Calculated properties

Within PET-OMAD-S (machine-learned potential), SnSi5 (C2/m) is found to have a bulk modulus of 76 GPa. Within PBE+D3(BJ), Sn2AsP (P4/mmm) is found to have a bulk modulus of 74 GPa. SnSi2C3 (Cmc2_1) was studied in SevenNet-l3i5 (machine-learned potential), where its bulk modulus equals 175 GPa. Al4GaIn5P10 (Pm) was studied in MACE-MPA-0+D3(BJ) (machine-learned potential), where its bulk modulus equals 83 GPa. Within PBE, NiCo2Fe3 (P4/mmm) is found to have a bulk modulus of 183 GPa. BaSrTiSnO6 (F-43m) was studied in LDA, where its bulk modulus equals 182 GPa. Cu2RbCsO4 (Amm2) was studied in SevenNet-0 (machine-learned potential), where its bulk modulus equals 29 GPa. Al3In5AsPSb6 (Pm) was studied in PBEsol, where its bulk modulus equals 49 GPa. IrPd (P4/mmm) was studied in PBE, where its bulk modulus equals 255 GPa. Sn6V5NbY (Cmm2) was studied in PET-OMAD-S (machine-learned potential), where its bulk modulus equals 123 GPa. Within PET-MAD-S 1.6 (machine-learned potential), Mg4Al3In (R-3m) is found to have a bulk modulus of 51 GPa. Cd4TeS3 (P-43m) was studied in Stillinger-Weber (force field), where its bulk modulus equals 56 GPa. Within PBE, Hf4CN (Cmmm) is found to have a bulk modulus of 185 GPa. VAlC2 (R3m) was studied in PET-MAD-S 1.6+D3(BJ) (machine-learned potential), where its bulk modulus equals 174 GPa. Within PET-OMat-S (machine-learned potential), Sn2SiGeS8 (C2) is found to have a bulk modulus of 15 GPa. Within EAM (force field), MoWTa2 (Immm) is found to have a bulk modulus of 234 GPa.